Computed values

| Crystal | Symmetry | Theory | Remark | Result |
|---|---|---|---|---|
| Pd3Rh2 | R-3m | PET-OMat-S (machine-learned potential) | - | heat of formation 0.0 eV/atom |
| Sc2SbBi | P6_3/mmc | HSE03 | doubtful | electronic density of states near the Fermi level (within about 0.4 eV) 0.156 states/eV per atom |